DFT results

α-cristobalite SiO2(101) with 4.9 single silanols per nm², band of the O-H stretch of OH bonded to Si (the lower in wavenumber of 2 such; one mode per cell) at the reacting site after the step Y-O-H* + HfCl4 → Y-O-HfCl3* + HCl (earlier: YCp3 binds at O-H and loses Cp as CpH, then H2O replaces the grafted group's Cp with OH, releasing CpH (twice)), 1.6 nm² cell
functional: PBEsol
remark: another conformer than in r2SCAN+rVV10; one OH had gained or lost an atom beforehand, which the equation doesn't show; the product may have lower forms
mean bond distance of the stretching bonds: 0.977 angstrom

(110)-oriented silicon with hydrogen surface termination outside the reaction site, band of the Si-H stretch of SiH3 bonded to Ge (one mode per cell) at the reacting site after the step Si2H6(g) → SiH3* + SiH3* (at two bonded surface atoms (bare Si and bare Ge)), 1.3 nm² cell
functional: r²SCAN+rVV10
remark: the product may have lower forms
mean bond distance of the stretching bonds: 1.479 angstrom
longitudinal Cartesian force constant between the bonded atoms: 17.2 eV/Å²